[PBEsol] CsRbK2Au2Sb2 [Pm], -1.5% biaxial strain in the (001) plane, other dimensions held (remark: doubtful): mean electronic relative permittivity = 7.819, long-wavelength refractive index (mean over directions) = 2.796